DFT results

crystal  symmetry  case  theory  remark  result
adsorbed NiI2 on the Ni-terminated (100) surface of δ-Ni2Si (axis convention b < a < c)  -  -  RPBE//rev-vdW-DF2  the same calculation in rev-vdW-DF2 missed its lab check; some starts fell apart, so it may be short-lived  adsorption energy ΔE_ads (exothermic negative) -3.35 eV; formation energy, ΔE_form, using solid Ni, HI gas and H2 gas as references -2.95 eV
hydroxylated m-ZrO2(-111) surface (4.5 bridging OH/nm²)  -  reaction [C4H9O]* + Ru(tmm)(CO)3 → [C4H9O]Ru(tmm)(CO)2* + CO (Ru(tmm)(CO)3 = tricarbonyl(trimethylenemethane)ruthenium) at a full inhibitor layer of butanal (bound by butanal + H* → C4H9O*; 3.0 per nm²), 1.33 nm² cell  r2SCAN+rVV10  not checked against measurements; the separated products may be too high  overall reaction energy, separated reactants to separated products 1.41 eV
the gas-phase reaction Ir(thd)3 → Ir(thd)2 + thd  -  thd: 2,2,6,6-tetramethyl-3,5-heptanedionato  ωB97M(2)//PBE0-D3(BJ)  not checked against measurements  bond dissociation energy at 298 K (as an enthalpy) 357.1 kJ/mol
a-AlN  -  reaction Al-N + HBr → Al-Br + H-N of one molecule with one Al-N bond, at one 1.87 Å bond picked as typical, with the attacked Al bonded to 4 N, and the leaving N to 3 Al at angles of 110° and 114° to the bond  rev-vdW-DF2 on r2SCAN+rVV10 geometries  the same calculation in r2SCAN+rVV10 missed its lab check on reaction energies; a learned potential made the glass; other bonds change too; the search is unsure in glasses with a metal; the molecule falls apart with no barrier; the attacked bond doesn't fully break  energy of the product minus that of the free molecule plus the empty glass 3.56 eV
H2O + I → HI + OH reaction with all species adsorbed on Al/Ni-terminated NiAl(110)  -  -  harmonic transition-state theory on r2SCAN+rVV10//rev-vdW-DF2  the same calculation in rev-vdW-DF2 missed its lab check on barriers  200 °C forward rate constant per site at unit coverages, log10(k/s⁻¹) -2.0; 300 °C forward rate constant per site at unit coverages, log10(k/s⁻¹) 0.4; 400 °C forward rate constant per site at unit coverages, log10(k/s⁻¹) 2.1; log10 of the backward rate constant in site⁻¹ s⁻¹ at 300 °C and unit coverages 9.5
hydrogen-passivated silicon (001) 2×1 surface at −3.0% strain parallel to the surface  -  reaction C (second layer) + Si (top layer) → C (top layer) + Si (second layer) (direct exchange between the top two layers; the two bonded atoms swap places directly, with no adatom or vacancy to help), 2.22 nm² cell  r2SCAN+rVV10  not checked against measurements  energy barrier 3.26 eV; reverse activation energy 3.45 eV
a-LaAlO3  -  reaction La-O + NH3 → La-NH2 + H-O of one molecule with one La-O bond, at one 2.45 Å bond picked as typical, with the attacked La bonded to 6 O, and the leaving O to 1 Al and 3 La at angles of 99°, 112° and 121° to the bond  transition-state theory on r2SCAN+rVV10  not checked against measurements; a learned potential made the glass; other bonds change too; may be several orders of magnitude too high; the search is unsure in glasses with a metal; the attacked bond doesn't fully break; a higher saddle may lie on the way; no tunnelling or back reaction  intrinsic rate constant at 25 °C with the molecule in place at the bond (log10 of the value in s⁻¹) 11.1; log10(r/s⁻¹) for the per-bond rate r at 25 °C and an equilibrium gas pressure of 1 bar -27.9
a-SiO2 (4.1 OH/nm²)  -  reaction O-H* + SiH3Cl → O-SiH2Cl* + H2, 1.45 nm² cell, gas at 10 Pa  transition-state theory on ωB97M-V//r2SCAN+rVV10  r2SCAN+rVV10 missed its lab check on sticking probabilities; one patch of a glass that a learned potential made; the slab has a lower form; with estimated vibrations  lg(k/s⁻¹) for the reaction starting from the adsorbed state, 250 °C -0.9
beta-Ca  -  r2SCAN structure  PBEsol  the lattice has imaginary phonons at 295 K in one or more functionals  ballistic conductance per unit area across the (001) plane 0.596 ×10¹⁵ S/m²; ballistic conductance per unit area across the (110) plane 0.577 ×10¹⁵ S/m²; ballistic conductance per unit area across the (111) plane 0.547 ×10¹⁵ S/m²
Al3Zr  Pm-3m  off-center Cl on Al's site  r2SCAN  -  ΔV_rel, 216-site supercell 11.4 Å^3; distance from the point-defect atom to the closest aluminum atom 2.36 Å; distance of the Cl defect atom from the centre of its site 0.74 Å; Bader net charge of the chlorine atom forming the defect -1.07 e
Mg adatom defect in free-standing monolayer h-BN  -  -  HSE06  lacks dispersion, which matters here; such sites, shapes and spins missed their lab check  shortest Mg–B interatomic distance at charge 0 4.18 Å; Bader (QTAIM) charge of the Mg atom, q = 0 0.04 e
CH2C(CH2)NCH* on Si-terminated CoSi2(111)  -  -  r2SCAN+rVV10//rev-vdW-DF2  the same calculation in rev-vdW-DF2 missed its lab check  formation energy referenced to gas-phase CH4, NH3 and H2 5.04 eV
gaseous tris(N,N'-diisopropylformamidinato)indium (In(iPr-fmd)3)  -  N atom (bonded to 2 C and In; one of 6 alike), isolated molecule  r2SCAN+rVV10  -  shortest N-C bond distance 1.32 Å; length of the longest nitrogen–carbon bond 1.45 Å; interatomic distance between bonded N and In atoms 2.26 Å
gas-phase oxidative addition Ir(EtCp) + CH4 → IrH(EtCp)(CH3)  -  -  ωB97M-V//ωB97X-D3(BJ)  this method missed its lab check on transition metals' reaction enthalpies; strong spin-orbit coupling is left out  ΔHr(T = 298 K) -213.6 kJ/mol; ΔG_rxn (100 °C, 1 bar) -154.7 kJ/mol; ΔG_rxn (200 °C, 1 bar) -138.8 kJ/mol; ΔG_rxn (300 °C, 1 bar) -123.2 kJ/mol; ΔG_rxn (400 °C, 1 bar) -107.8 kJ/mol
the reaction HCN* → CH* + N* on W(110)  -  -  harmonic transition-state theory on RPBE//rev-vdW-DF2  -  base-10 logarithm of the forward reaction rate constant in s⁻¹ at 200 °C 3.2; base-10 logarithm of the forward reaction rate constant in s⁻¹ at 300 °C 5.0; base-10 logarithm of the forward reaction rate constant in s⁻¹ at 400 °C 6.2; log10 of the backward rate constant in site⁻¹ s⁻¹ at 300 °C and unit coverages -3.0; log10 of the reactive sticking probability at 300 °C 0.0
β-Si3N4(0001) terminated with 6.0 NH2 and 6.0 NH groups per nm²  -  reaction Hf-N-H* + AlMe3 → Hf-N-AlMe2* + CH4 (next cycle's ligand exchange; following N-H* + HfCl4 → N-HfCl3* + HCl and then N-HfCl3* + NH3 → N-HfCl2(NH2)* + HCl and then N-HfCl2(NH2)* + NH3 → N-HfCl(NH2)2* + HCl and then N-HfCl(NH2)2* + NH3 → N-Hf(NH2)3* + HCl; the grafted Hf is bonded to one N and two NH2 of the surface), 1.50 nm² cell  r2SCAN+rVV10  -  transition-state interatomic distance of the H–C bond made in the reaction 1.56 Å; transition-state interatomic distance of the Al–N bond made in the reaction 2.01 Å; d(N–H) at the TS (bond cleaved) 1.20 Å; d(Al–C) at the TS (bond cleaved) 2.50 Å; lower-bound estimate of the transition structure's imaginary frequency 988 1/cm
loss of a C atom from CC(O)CHC(C)O* to the Rh(211) surface, leaving CC(O)CHCO* + C*  -  -  r2SCAN+rVV10//rev-vdW-DF2  the same calculation in rev-vdW-DF2 missed its lab check; a much lower path may exist; the slab's lower magnetic state isn't used  activation energy from the adsorbed reactant 1.69 eV
Cu self-diffusion along the Σ5 (210)[001] symmetric tilt grain boundary in fcc Cu  -  -  r2SCAN  this method missed its lab check  copper vacancy formation energy 0.45 eV; self-interstitial formation energy in Cu 0.30 eV
nickel silicide (NiSi2)  Fm-3m, No. 225  (331) surface, outer planes as cut: Ni/Si/Si/Ni at depths of 0.0/0.3/0.9/1.2 Å  rev-vdW-DF2  not checked against measurements; in this method the crystal is unstable against its neighbouring phases  surface energy (at mid-range chemical potentials) 1.6 J/m²; surface energy (Si-poor limit) 1.6 J/m²; surface energy (Si-rich limit) 1.6 J/m²
indium gallium zinc oxide (InGaZnO4)  P2/m, No. 10  Sn_In-Mg_Zn pair, Ga and Zn ordered in rows, charge +1, on the In site with 6 O at 2.17 to 2.23 Å, atom: Mg with 5 O at 1.96 to 2.19 Å, part of the defect  HSE06 ΔSCF on r2SCAN geometries  such values missed their lab check, which had only other elements; the frozen core may make Mg's shifts 10 to 20% too large  Mg 2p core-level binding energy shift relative to substitutional Mg on the Zn site in charge state 0 0.32 eV
amorphous MoO3, OH coverage 4.1 nm⁻² (native MoOx model)  -  reaction O-H* + MoCl5 → O-MoCl4* + HCl at a full inhibitor layer of ethanol (bound by EtOH + OH* → C2H5O* + H2O; 3.4 per nm²), less one molecule per cell,, 1.46 nm² cell  HSE06-D3(BJ)//r2SCAN+rVV10  not checked against measurements; one patch of a glass that a learned potential made  reaction energy from the separated reactants to the adsorbed products -1.01 eV
gas-phase ion-pair formation e⁻ + WCp(CO) → WCp⁻ + CO⁺ + e⁻  -  -  PBE0-D3(BJ)//ωB97X-D3(BJ)  not checked against measurements; a ground state's spin is unsure  thermodynamic threshold (T = 0 K) 15.87 eV
interstitial O in a stack of amorphous SiO2 between Mo(110) electrodes with 1.8 more O per nm²  -  7.3 Å from the electrode's outer plane at interface 1, in the amorphous SiO2, 8.9×10¹³ per cm²  r2SCAN  one site in one model; includes another atom's leaving its site; only metastable here; a level is partly filled, so the charge isn't a whole one  defect-induced gain in Bader electrons of the electrode -0.52; qB(O), the net Bader charge -1.15 e
rutile TiO2 with 1 Al for Ti and 1 interstitial Li in 8 formula units  -  lowest arrangement found, stress-free, space group P1, the ideal rutile cell's axes a ≤ b, single domain at 0 K and fixed strain  LDA  the same calculation in r2SCAN+rVV10 missed its lab check; the cell is polar, so this may be a frozen ferroelectric's response; undoped rutile TiO2 comes out much too soft  c-axis relative permittivity between −1 and +1 MV/cm 106; field-induced polarisation along c at 1 MV/cm, stiffer sense 8.83 μC cm⁻²; stored energy per unit volume at 1 MV/cm applied along c in the stiffer sense 4.29 J/cm³; induced polarization P_ind at E = 1 MV/cm (along c, softer polarity) 9.72 μC cm⁻²; dielectric energy storage density at 1 MV/cm along the more polarizable of the +c and −c directions 4.89 J/cm³